r2SCAN+rVV10 run on Ir(111)-(2×2)-O (θ = 1/4, fcc sites), surface Ir atom (bonded to 9 Ir, and to Si of the adsorbate; 1.2 Å below the adsorbate-free surface's top heavy atom) beside reacted SiH2Cl2 (split into ClHSi (on Ir and O), OH (with O from the slab, with no bond to the surface) and Cl (on Ir)), surface coverage 0.98 nm⁻² (remark: other products may be lower) finished: shortest Ir–Ir bond length = 2.68 angstrom, longest Ir–Ir bond length = 2.75 angstrom, Ir–Si bond length to the adsorbate = 2.32 angstrom